When ring opening of adsorbed cyclo[CCCCHCH] to CCHCHCC* on Ru(10-15) is calculated with rev-vdW-DF2 (remark: not checked against measurements), the surface reaction energy ΔE, each adsorbate in its own cell is -1.17 eV.